Simulation summary

At the LAK level, Al3InN4 [Pm-3m] (remark: doubtful: it includes the strain energy of another functional's geometry) shows an energy of mixing from AlN and InN in the Fm-3m structure of 311.8 meV/atom. According to DFT (PBEsol), trigonal Al4GaB7N12 [P3m1] has a longitudinal speed of sound in a polycrystal of 11.49 km/s, a transverse speed of sound in a polycrystal of 6.713 km/s and an elastic Debye temperature of 1117 K. According to DFT (PBE), the (11-20) surface of CdZnO2 [R3m] (6.9 Å film) has an ionization energy of 5.73 eV. According to rSCAN, the (11-20) surface of ScAlN2 [R3m] (6.6 Å film) has a computed smallest direct gap of 2.314 eV. At the DFT (PBEsol) level, a (111)-oriented film of Ta (approx. thickness 10 Å, Au instead of the outermost Ta) shows a work function of 4.66 eV. At the PBE0@PBE level, trigonal K2Sn2AsSb(11-20) [P3m1] (8.7 Å thin film) shows an ionization energy of 3.13 eV. According to DFT (PBEsol), hcp Au(0001) (7.2 Å thin film) has a work function of 5.33 eV. Measurements on Au (phase not stated) find a work function of 5.1 eV (measured in UHV). According to DFT (PBE), trigonal ordered Cd0.5Zn0.5Te(11-20) [P3m1] (4.4 Å thin film) has a surface energy of 0.18 J/m2.